First-principles data

1. alpha-cristobalite SiO₂ (101) surface carrying 4.9 × 10¹⁴ single silanols/cm², band of the antisymmetric C-H stretch of CH3 bonded to N (the highest in wavenumber of 3 such; one mode per cell) at the reacting site after the step O-H* + Mo(NtBu)2(NMe2)2 → O-Mo(NtBu)2(NMe2)* + HNMe2, slab model with a cell area of 1.6 nm²: r²SCAN+rVV10 (remark: not checked against measurements; the product may have lower forms) infrared band strength per cell for out-of-plane polarisation 0.4 km/mol
2. Si(100)-(2×1), with one NH2 and one H on each dimer, and every NH2 on the same side of the row, band of the rock of CH3 bonded to Si (the 2nd highest in wavenumber of 3 such; 2 modes per cell) at the reacting site after the step N-H* + SiMe3(NMe2) → N-SiMe3* + HNMe2, 1.2 nm² cell: r²SCAN+rVV10 (remark: not checked against measurements; this method's intensities are noisy on Si and Ge, and weak ones by twofold or more; the product may have lower forms) infrared band strength per cell for out-of-plane polarisation 6.3 km/mol